Simulation summary

| Compound | Symmetry | Theory | Remark | Formation energy [eV per atom] |
|---|---|---|---|---|
| Y4BNS2 | P2/m | PBEsol | - | -1.59 |
| Cd3Mg2S5 | R-3m | r2SCAN | - | -1.11 |
| Pb2Zn3CdO8 | R-3m | r2SCAN | - | -1.23 |
| LiAlS2O8 | C2/m | r2SCAN | - | -2.01 |
| K3AgO2 | Ibam | SevenNet-l3i5 (machine-learned potential) | - | -0.94 |
| Co2YSi2 | I4/mmm | RPA@r2SCAN | - | -0.75 |
| GaAgNiSr | R3m | HSE06 | - | -0.25 |
| In4BPSb4 | R3m | optB86b-vdW | doubtful: it includes the strain energy of another functional's geometry | 0.18 |